{"compound": "gaseous IrClBr⁺", "system": "quintet, cation of: bromochloroiridium", "method": "r2SCAN-D4//ωB97X-D3(BJ)", "remark": "a ground state's spin is unsure", "electronic energy of the triplet relative to the quintet [eV]": 0.26}
{"compound": "the reaction Co(CH2CHCH2)(CO)* → Co(CH2CHCH2)* + CO* on Si-terminated CoSi2(111)", "method": "optB88-vdW//rev-vdW-DF2", "remark": "this method puts whole depositions too far uphill", "reaction energy (each species adsorbed separately) [eV]": -0.34}
{"compound": "cubic BN", "system": "F_i, +1 charge state, excluding phonon scattering by free carriers", "method": "HSE06 (partly with r2SCAN force constants) + T-matrix and Boltzmann transport", "remark": "the same calculation in r2SCAN missed its lab check on dopants that give free carriers; the defect's scattering is probably a little low; from a small supercell, whose images affect the defect strongly", "threshold defect concentration (lowering the lattice thermal conductivity at 300 K by 10%) [cm⁻³]": 9.1e+18, "threshold defect concentration (lowering the lattice thermal conductivity at 300 K by 50%) [cm⁻³]": 1.4e+20}
{"compound": "*CH3NCH + *O → *CH3NC + *OH on Cu(111)", "method": "RPBE//rev-vdW-DF2", "activation barrier from the separately adsorbed reactants [eV]": 0.45}
{"compound": "dissociative attachment process e + CoHCl2 → Cl + CoHCl⁻ in the gas phase", "method": "PBE0-D3(BJ)//ωB97X-D3(BJ)", "remark": "not checked against measurements", "thermochemical threshold energy at 0 K [eV]": 0.78}
{"compound": "the aqueous cleavage of the Si-O bond of Si(CH3)3-OSi(OH)3 (a cluster model of a silylated oxide or low-k film) by water (helped by NH3)", "system": "3 further explicit waters, etchant at 1 mol/L, direct path with no adduct", "method": "ωB97M-V/SMD//B3LYP-D4", "remark": "this method missed its lab check", "electronic energy of the reactant complex relative to the separated reactants [kJ/mol]": -54.6, "electronic energy of the transition state relative to the separated reactants (Si-O forms, Si-O breaks and H transfer) [kJ/mol]": 26.8, "electronic energy of the product complex relative to the separated reactants [kJ/mol]": -40.7}
{"compound": "SnF4(001)", "system": "reaction Sn* + F* + H(Me2amd)(g) → Sn(Me2amd)* + HF(g) (Me2amd = N,N'-dimethylacetamidinate) at a top Sn atom (originally bonded to 6 F), 1.65 nm² cell", "method": "rev-vdW-DF2//r2SCAN+rVV10", "remark": "not checked against measurements", "reaction energy of the ligand's uptake [eV]": -0.76}
{"compound": "free pair of neutral helium and scandium atoms", "system": "lowest-energy state found, with respect to the isolated atoms", "method": "scalar-relativistic LDA", "remark": "not checked against measurements", "interaction energy (0.25 Å apart) [eV]": 697.4, "interaction energy (0.3 Å apart) [eV]": 477.3, "interaction energy (0.35 Å apart) [eV]": 334.1, "interaction energy (0.4 Å apart) [eV]": 238.7, "interaction energy (0.45 Å apart) [eV]": 174.3, "interaction energy (0.5 Å apart) [eV]": 130.1}